With DFT (r2SCAN), we obtain for V6ZnGa2 (space group P-1, No. 2) a d ln M/d ln V of 4.74 and a bulk modulus under hydrostatic loading of 117 GPa.
With hybrid DFT (HSE06), we obtain for Tm2S3 (space group Pnma, No. 62) (remark: 4f levels left out) a calculated minimum vertical gap between the valence and conduction bands of 1.40 eV.
Calculations on BaLaCuSe2S (space group Cmcm, No. 63) with hybrid DFT (HSE06) yield a calculated minimum vertical gap between the valence and conduction bands of 2.35 eV and a calculated Eg^SOC of 1.95 eV.
With r²SCAN+rVV10, we obtain for SrGdCuTe2Se (space group Cmcm, No. 63) an energy separation to the next valence band of the same spin of 0.00 eV.